Q: What does r2SCAN meta-GGA give for Cu₉O₂(PO₄)₄(OH)₂ [No. 2]?
A: The formation energy is -1.48 eV per atom.

Task: estimate the r2SCAN meta-GGA result for the calcium rhodium gold germanide Ca₂RhAu₃Ge₄ [No. 115].
Answer: formation energy -0.50 eV per atom

Q: What does r2SCAN+rVV10 give for C₁₃H₁₅N₃O₈ [No. 2]?
A: The formation energy is -0.50 eV per atom.

Q: What does r2SCAN meta-GGA give for the lanthanum cobalt nickel germanide La₂CoNiGe₄ [No. 38]?
A: The formation energy is -0.74 eV per atom.

Task: estimate the r2SCAN meta-GGA result for the strontium iridium indium silicide Sr₂Ir₂InSi [No. 99].
Answer: formation energy -0.61 eV per atom

Task: estimate the r2SCAN+U result for Tl2CoF6 [C2/m].
Answer: formation energy -1.98 eV per atom

Task: estimate the r2SCAN meta-GGA result for Sc8AgGa2 [C2/m].
Answer: formation energy -0.27 eV per atom

Q: What does r2SCAN meta-GGA give for the cerium nickel phosphide Ce₉Ni₂₆P₁₂ [No. 187]?
A: The formation energy is -0.83 eV per atom.

Task: estimate the r2SCAN meta-GGA result for the lithium indium selenide Li₅InSe₄ [No. 59].
Answer: formation energy -1.25 eV per atom

Q: What does r2SCAN meta-GGA give for Ca2TaN3 [Cmc21]?
A: The formation energy is -1.43 eV per atom.

Q: What does r2SCAN meta-GGA give for Ti₂CrIr₂CuAl₂ [No. 115]?
A: The formation energy is -0.75 eV per atom.

Task: estimate the r2SCAN meta-GGA result for CuAu₆In intermetallic [No. 38].
Answer: formation energy -0.06 eV per atom

Task: estimate the r2SCAN+rVV10 result for C₁₂H₁₆Cl₂CuN₈ [No. 15].
Answer: formation energy -0.08 eV per atom

Task: estimate the r2SCAN+rVV10 result for KTlTeSe₄ [No. 8].
Answer: formation energy -0.48 eV per atom

Q: What does r2SCAN meta-GGA give for the magnesium ruthenium oxide Mg₂Ru₇O₁₈ [No. 2]?
A: The formation energy is -1.29 eV per atom.

Task: estimate the r2SCAN meta-GGA result for the calcium actinium niobium oxide Ca₂AcNbO₆ [No. 7].
Answer: formation energy -3.35 eV per atom

Q: What does r2SCAN meta-GGA give for the barium zinc silicide Ba₂Zn₅Si₃ [No. 99]?
A: The formation energy is -0.32 eV per atom.

Task: estimate the r2SCAN meta-GGA result for Ba₆Sr₂Au intermetallic [No. 225].
Answer: formation energy -0.17 eV per atom

Q: What does r2SCAN+rVV10 give for the rubidium calcium neptunium sulfide Rb₃CaNp₂S₆ [No. 12]?
A: The formation energy is -1.94 eV per atom.

Task: estimate the r2SCAN meta-GGA result for BaIn2Si3O10 [P21/m].
Answer: formation energy -2.75 eV per atom

Q: What does r2SCAN meta-GGA give for Na₂TiO₂S [No. 15]?
A: The formation energy is -2.29 eV per atom.

Q: What does r2SCAN meta-GGA give for the sodium calcium rhenium oxide Na₂Ca₂ReO₆ [No. 12]?
A: The formation energy is -2.33 eV per atom.

Q: What does r2SCAN+U+rVV10 give for the cesium manganese indium chloride Cs₂MnInCl₆ [No. 166]?
A: The formation energy is -1.81 eV per atom.

Q: What does r2SCAN meta-GGA give for Fe₂MnAl intermetallic [No. 99]?
A: The formation energy is -0.14 eV per atom.